EuOF (R-3m): calculated and measured properties

Lattice constant c
- calculated, PBEsol: 19.18 Å
- measured: 19.34 Å (rhombohedral, hexagonal axes)

Lattice constant a
- calculated, PBEsol: 3.872 Å
- measured: 3.884 Å (rhombohedral, hexagonal axes)